According to DFT-r2SCAN, the (110) surface of TaFeRuAl in F-43m (no spin) has a work function φ of 4.62 eV.
At the DFT-r2SCAN level, CoAl32N31 in P-43m shows a density of 3.31 g/cm³, an E_hull (compound itself excluded from the hull) of 136 meV/atom and an energy of cohesion of 5.65 eV atom⁻¹.
According to derived from a search for surface states (r2SCAN+rVV10), Ag2SnCl4 in Fmm2 (remark: may differ on a face or cut of like energy) has a semilocal Eg(surface)/Eg(bulk) of 99 %.
At the DFT-r2SCAN level, ScCo2B2 in I4/mmm shows a bulk modulus of 185 GPa.